Compound & Space group & Case & Theory & Remark & Electron affinity (EA) [eV] & measured \\
\hline
diamond cubic silicon(001) & Fd-3m & hydrogen-terminated film, 10.9 Å thick & WC & - & 3.9 & - \\
ordered Mg0.5Zn0.5O(010) & Pmc2_1 & d_slab = 16.8 Å & optB86b-vdW & - & 3.6 & - \\
ordered Sb2Se1.5Te1.5 & Cm & two-dimensional crystal, number of layers: 1 & rev-vdW-DF2 & doubtful & 4.8 & - \\
ordered Sc0.5Al0.5N(10-10) & R-3m & d_slab = 5.3 Å & DFT-r2SCAN & - & 3.6 & - \\
ordered PbS0.5Te0.5(010) & C2/m & d_slab = 4.4 Å & HSE06@PBE & - & 3.1 & - \\
Zn5S3Se2 & C2 & (100) surface, 4.3 Å film & DFT (LDA) & - & 4.1 & - \\
tetragonal scheelite BVO(001) & - & d_slab = 11.6 Å & DFT (LDA) & - & 5.4 & - \\
HfO2 & Pca21 & (100) surface, 7.8 Å film & DFT-r2SCAN & - & 2.8 & HfO2 (phase not stated): electron affinity = 2.7 eV \\
Hg5SSe2Te2(11-20) & R3m & d_slab = 6.6 Å & DFT-PBE & - & 4.2 & - \\
Al4P3As & R3m & (11-20) surface, 7.8 Å film & DFT (LDA) & - & 4.5 & - \\
1T-hafnium disulfide & P-3m1 & two-dimensional crystal, number of layers: 2 & r2SCAN+D3(BJ) & - & 5.1 & - \\
Cd2BaP2(10-11) & P-3m1 & d_slab = 6.9 Å & DFT-PBE & - & 2.6 & - \\
zirconium disulfide & P6_3mc & two-dimensional crystal, number of layers: 2 & PBE+D3(BJ) & - & 5.3 & - \\
Ca2Ge2Se3Te3(010) & Cm & d_slab = 9.6 Å & PW91 & - & 3.9 & - \\
wurtzite zinc oxide(10-10) & P6_3mc & d_slab = 5.7 Å & HSE06@PBE & - & 4.4 & electron affinity = 4.6 eV (single crystal, (10-10) face, sputtered and annealed, extrapolated to time zero after annealing, ARUPS) \\
WMoS2Se2 & Cm & sheet, 1 layer & PBE+D3(BJ) & - & 3.9 & - \\